First-principles data

Substitutional nickel on the niobium site in Nb$_{2}$O$_{5}$ (P$\bar{1}$) (1 in 8) was studied in hybrid DFT (HSE06) (remark: doubtful), where its theoretical largest energy gap near the Fermi level equals 0.835 eV. As measured, undoped Nb2O5 (amorphous) has a band gap of 3.4 eV. Within hybrid DFT (HSE06), a (010) film of Ta3Al (about 10 Å thick (on the ordered crystal's own axes)) is found to have a density of states within about 0.2 eV of the Fermi energy of 0.616 states/eV per atom. Substitutional manganese on the tantalum site in TaMoN (P4/nmm) (1 in 8) was studied in optB88-vdW, where its density of states within about 0.4 eV of the Fermi energy equals 0.338 states/eV per atom, its spin polarisation of the electronic states near the Fermi level equals 12.71 %, its cell spin magnetic moment equals 3.894 μB and its maximum local spin moment equals 3.628 μB. Within EAM (force field), Co2Pt4CuAl (Cm) is found to have a G$_{Hill}$ of 61.81 GPa, an isotropic Young's modulus in the Voigt–Reuss–Hill (VRH) scheme of 169.2 GPa, a Hill-averaged Poisson ratio of 0.369, a polycrystalline P-wave velocity of 4.414 km/s, a speed of sound (shear waves, polycrystal) of 2.013 km/s and a Debye temperature from elastic constants of 284.0 K. Within hybrid DFT (HSE06), a (100)-oriented surface of BaInSb (Pnma) (8.2 Å film) is found to have a work function Φ of 3.33 eV. Within DFT (r2SCAN), the (101) surface of Rb2PdI6 (I4/m) (19.0 Å film) is found to have an E$_{vac}$ − E$_{CBM}$ of 5.32 eV. Within DFT (PBEsol), the (10-10) surface of Mg2HfPt3 (P-3m1) (11.8 Å film) is found to have a work function Φ of 3.86 eV. The (100) surface of RaBe2P2 (I4/mmm) (9.4 Å film) was studied in DFT (PBEsol), where its ionization potential equals 3.89 eV. Pd5Ag4 (I4/mmm) was studied in EAM (force field), where its G$_{Hill}$ equals 39.21 GPa, its isotropic Young's modulus in the Voigt–Reuss–Hill (VRH) scheme equals 108.0 GPa, its elastic stiffness c11 equals 208.8 GPa, its elastic stiffness c12 equals 94.57 GPa, its elastic stiffness c13 equals 132.8 GPa and its elastic stiffness c33 equals 178.9 GPa. A (110)-oriented surface of HfTiPdCu (P4mm) (9.1 Å film) was studied in DFT (r2SCAN), where its average nearest-neighbor distance equals 2.603 angstrom, its height difference between the highest and lowest nuclei in the film equals 6.867 angstrom and its minimum nearest-neighbour distance equals 2.510 angstrom. A neutral vacant palladium site (site 3 of 5) in NbPd$_{14}$Zn (P4/mmm) (32-atom cell) was studied in DFT (r2SCAN), where its mean outward displacement of first-shell atoms from the defect site equals -0.028 angstrom and its greatest distance moved by any host atom equals 0.049 angstrom. VO$_{2}$(R) was studied in DFT (r2SCAN), where its cell length a equals 4.545 angstrom, its lattice parameter c equals 2.836 angstrom, its theoretical density equals 4.702 g/cm3, its average nearest-neighbor distance equals 1.913 angstrom and its average distance from V to its 6 nearest neighbors equals 1.919 angstrom. As measured, it has a = 4.55, c = 2.86 Å (rutile R, high-temperature phase) and a density of 4.65 g/cm³ (C4 (rutile type)). Within DFT (r2SCAN), a (10$\bar{1}$0)-oriented surface of Li$_{3}$CeSb$_{2}$ (P$\bar{3}$m1) (3.9 Å film) is found to have a maximum local spin moment of 1.035 μB. Within DFT (PBEsol), WCo$_{2}$ (Fd$\bar{3}$m) is found to have a volume of 11.6 Å³/atom. Within rVV10, a neutral vacant oxygen site (site 2 of 5) in Be$_{2}$H$_{3}$BO$_{5}$ (P1) (33-atom cell, from the pure elements) is found to have a defect formation energy of 7.09 eV. Within HSEsol, the (001) surface of BeP2 (P41212) (12.7 Å film) (remark: doubtful: it includes the strain energy of another functional's geometry) is found to have a surface formation energy of 0.88 J/m^2.